Computed values

formula	system	functional	remark	E_B(Ge 3d5/2) (adsorbate-free surface E_vac = 0, calibrated to one experimental line) [eV]	Ge 3d5/2 binding energy shift relative to the substrate peak [eV]
bare Ge(100), with buckled dimers (p(2×2))	surface Ge atom (bonded to 3 Ge, and to O of the adsorbate; 0.6 Å below the adsorbate-free surface's top heavy atom) beside intact adsorbed hexafluoroacetylacetone (enol), coverage 0.78 per nm²	HSE06 ΔSCF on r2SCAN+rVV10 geometries	its lab check passed, but had no case like this; a 3p hole stands in for the 3d one	34.55	0.73
pristine Si0.5Ge0.5(100) with buckled dimers in a p(2×2) arrangement	surface Ge atom (bonded to 2 Si and Ge, and to Hf of the adsorbate; 0.2 Å below the adsorbate-free surface's top heavy atom; one of 2 alike) beside intact adsorbed HfCl4, adsorbed at a surface density of 0.82 × 10¹⁴ per cm²	HSE06 ΔSCF on r2SCAN+rVV10 geometries	its lab check passed, but had no case like this; one random arrangement of the alloy; a 3p hole stands in for the 3d one	33.52	-0.41